Formula & Symmetry & Functional & Result \\
\hline
MnAu₃ & No. 139 & r²SCAN & Mn 3d PDOS at E_F (states/eV/Mn atom) 0.21; Au 5d PDOS at E_F (states/eV/Au atom) 0.065 \\
Ta2PdSe4S2 & C2/m & r2SCAN+rVV10 & Pd 4d PDOS at E_F (states/eV/Pd atom) 0.061; Ta 5d PDOS at E_F (states/eV/Ta atom) 0.44; Se 4p PDOS at E_F (states/eV/Se atom) 0.061; S 3p PDOS at E_F (states/eV/S atom) 0.045 \\
La2Pd3Sn4Ge & P-4m2 & r²SCAN & La 5d PDOS at E_F (states/eV/La atom) 0.62; La 4f PDOS at E_F (states/eV/La atom) 0.12; Pd 4d PDOS at E_F (states/eV/Pd atom) 0.24; Sn 5s PDOS at E_F (states/eV/Sn atom) 0.071; Sn 5p PDOS at E_F (states/eV/Sn atom) 0.38; Ge 4s PDOS at E_F (states/eV/Ge atom) 0.064 \\
Sc₇PS₅ & No. 63 & r²SCAN & Sc 3d PDOS at E_F (states/eV/Sc atom) 0.74; P 3p PDOS at E_F (states/eV/P atom) 0.038; S 3p PDOS at E_F (states/eV/S atom) 0.050 \\
Ta₃WMo₄ & No. 123 & r²SCAN & Ta 5d PDOS at E_F (states/eV/Ta atom) 0.32; W 5d PDOS at E_F (states/eV/W atom) 0.23; Mo 4d PDOS at E_F (states/eV/Mo atom) 0.50 \\
Au₄ZnSn & No. 10 & r²SCAN & Au 5d PDOS at E_F (states/eV/Au atom) 0.067; Zn 3d PDOS at E_F (states/eV/Zn atom) 0.007; Sn 5s PDOS at E_F (states/eV/Sn atom) 0.11; Sn 5p PDOS at E_F (states/eV/Sn atom) 0.38 \\
Sr₂PdPt₃As₄ & No. 115 & r²SCAN & Sr 4d PDOS at E_F (states/eV/Sr atom) 0.38; Pd 4d PDOS at E_F (states/eV/Pd atom) 0.59; Pt 5d PDOS at E_F (states/eV/Pt atom) 0.49; As 4s PDOS at E_F (states/eV/As atom) 0.076; As 4p PDOS at E_F (states/eV/As atom) 0.57 \\
Ba₂Zn₂Ga₃ & No. 12 & r²SCAN & Ba 5d PDOS at E_F (states/eV/Ba atom) 0.84; Zn 3d PDOS at E_F (states/eV/Zn atom) 0.011; Ga 4s PDOS at E_F (states/eV/Ga atom) 0.029; Ga 4p PDOS at E_F (states/eV/Ga atom) 0.48 \\
BaGe₅ & No. 74 & r²SCAN & Ba 5d PDOS at E_F (states/eV/Ba atom) 0.20; Ge 4s PDOS at E_F (states/eV/Ge atom) 0.054; Ge 4p PDOS at E_F (states/eV/Ge atom) 0.17 \\
KCuMnBr₅ & No. 15 & r2SCAN+U+rVV10 & Cu 3d PDOS at E_F (states/eV/Cu atom) 0.24; Mn 3d PDOS at E_F (states/eV/Mn atom) 0.037; Br 4p PDOS at E_F (states/eV/Br atom) 0.065 \\
PdHBr₄ & No. 15 & r2SCAN+rVV10 & Pd 4d PDOS at E_F (states/eV/Pd atom) 0.52; H 1s PDOS at E_F (states/eV/H atom) 0.001; Br 4p PDOS at E_F (states/eV/Br atom) 0.28 \\
Pd₂Pt₂Zn & No. 71 & r²SCAN & Pd 4d PDOS at E_F (states/eV/Pd atom) 1.28; Pt 5d PDOS at E_F (states/eV/Pt atom) 0.92; Zn 3d PDOS at E_F (states/eV/Zn atom) 0.011 \\
Pd₄BiAs & No. 15 & r²SCAN & Pd 4d PDOS at E_F (states/eV/Pd atom) 0.35; Bi 6s PDOS at E_F (states/eV/Bi atom) 0.065; Bi 6p PDOS at E_F (states/eV/Bi atom) 0.46; As 4s PDOS at E_F (states/eV/As atom) 0.072; As 4p PDOS at E_F (states/eV/As atom) 0.56 \\
MgPd₂Sb₂ & No. 59 & r²SCAN & Pd 4d PDOS at E_F (states/eV/Pd atom) 0.29; Sb 5s PDOS at E_F (states/eV/Sb atom) 0.12; Sb 5p PDOS at E_F (states/eV/Sb atom) 0.65 \\
MnCu14Au & Amm2 & r²SCAN & Mn 3d PDOS at E_F (states/eV/Mn atom) 0.31; Cu 3d PDOS at E_F (states/eV/Cu atom) 0.092; Au 5d PDOS at E_F (states/eV/Au atom) 0.084 \\
Y₂CuB₂ & No. 65 & r²SCAN & Y 4d PDOS at E_F (states/eV/Y atom) 0.87; Cu 3d PDOS at E_F (states/eV/Cu atom) 0.11; B 2p PDOS at E_F (states/eV/B atom) 0.37 \\
Mn5Rh & Cmmm & r²SCAN & Mn 3d PDOS at E_F (states/eV/Mn atom) 0.45; Rh 4d PDOS at E_F (states/eV/Rh atom) 0.25 \\
ScCu2Au & Pmmn & r²SCAN & Sc 3d PDOS at E_F (states/eV/Sc atom) 0.77; Cu 3d PDOS at E_F (states/eV/Cu atom) 0.081; Au 5d PDOS at E_F (states/eV/Au atom) 0.073 \\
BaLaFe₂O₆ & No. 225 & r2SCAN+U & Ba 5d PDOS at E_F (states/eV/Ba atom) 0.001; La 5d PDOS at E_F (states/eV/La atom) 0.001; La 4f PDOS at E_F (states/eV/La atom) 0.002; Fe 3d PDOS at E_F (states/eV/Fe atom) 0.15; O 2p PDOS at E_F (states/eV/O atom) 0.15 \\
Tl₅Cd₂Cl₁₂ & No. 12 & r2SCAN+rVV10 & Tl 6s PDOS at E_F (states/eV/Tl atom) 0.54; Tl 6p PDOS at E_F (states/eV/Tl atom) 0.018; Cd 4d PDOS at E_F (states/eV/Cd atom) 0.014; Cl 3p PDOS at E_F (states/eV/Cl atom) 0.32 \\
CaPtZnGe2 & I-4m2 & r²SCAN & Ca 3d PDOS at E_F (states/eV/Ca atom) 0.27; Pt 5d PDOS at E_F (states/eV/Pt atom) 0.32; Zn 3d PDOS at E_F (states/eV/Zn atom) 0.016; Ge 4s PDOS at E_F (states/eV/Ge atom) 0.039; Ge 4p PDOS at E_F (states/eV/Ge atom) 0.35 \\
Sr2PbGe2 & Cmmm & r²SCAN & Sr 4d PDOS at E_F (states/eV/Sr atom) 0.27; Pb 6s PDOS at E_F (states/eV/Pb atom) 0.053; Pb 6p PDOS at E_F (states/eV/Pb atom) 0.47; Ge 4s PDOS at E_F (states/eV/Ge atom) 0.019; Ge 4p PDOS at E_F (states/eV/Ge atom) 0.24 \\
SrRhO₂ & No. 63 & r²SCAN & Sr 4d PDOS at E_F (states/eV/Sr atom) 0.027; Rh 4d PDOS at E_F (states/eV/Rh atom) 0.64; O 2p PDOS at E_F (states/eV/O atom) 0.16 \\
MgAg₆Al & No. 187 & r²SCAN & Ag 4d PDOS at E_F (states/eV/Ag atom) 0.043; Al 3p PDOS at E_F (states/eV/Al atom) 0.49 \\
MgAg₈Au₂ & No. 12 & r²SCAN & Ag 4d PDOS at E_F (states/eV/Ag atom) 0.039; Au 5d PDOS at E_F (states/eV/Au atom) 0.068 \\
Cr₅FeIr₆ & No. 71 & r²SCAN & Cr 3d PDOS at E_F (states/eV/Cr atom) 0.91; Fe 3d PDOS at E_F (states/eV/Fe atom) 0.55; Ir 5d PDOS at E_F (states/eV/Ir atom) 0.72 \\
V₂PdC & No. 194 & r²SCAN & V 3d PDOS at E_F (states/eV/V atom) 1.09; Pd 4d PDOS at E_F (states/eV/Pd atom) 0.46; C 2p PDOS at E_F (states/eV/C atom) 0.058 \\
NiRuRhIr & No. 160 & r²SCAN & Ni 3d PDOS at E_F (states/eV/Ni atom) 1.43; Ru 4d PDOS at E_F (states/eV/Ru atom) 1.15; Rh 4d PDOS at E_F (states/eV/Rh atom) 1.08; Ir 5d PDOS at E_F (states/eV/Ir atom) 0.87 \\
NiRh₆Ir₂ & No. 2 & r²SCAN & Ni 3d PDOS at E_F (states/eV/Ni atom) 1.20; Rh 4d PDOS at E_F (states/eV/Rh atom) 1.26; Ir 5d PDOS at E_F (states/eV/Ir atom) 1.21 \\
ScZrAs & P4/nmm & r²SCAN & Sc 3d PDOS at E_F (states/eV/Sc atom) 1.41; Zr 4d PDOS at E_F (states/eV/Zr atom) 0.95; As 4s PDOS at E_F (states/eV/As atom) 0.005; As 4p PDOS at E_F (states/eV/As atom) 0.044 \\
V4MnRu5 & P4/mmm & r²SCAN & V 3d PDOS at E_F (states/eV/V atom) 1.17; Mn 3d PDOS at E_F (states/eV/Mn atom) 0.19; Ru 4d PDOS at E_F (states/eV/Ru atom) 0.47 \\
Nb₂FeCo₃ & No. 194 & r²SCAN & Nb 4d PDOS at E_F (states/eV/Nb atom) 1.31; Fe 3d PDOS at E_F (states/eV/Fe atom) 0.44; Co 3d PDOS at E_F (states/eV/Co atom) 0.96 \\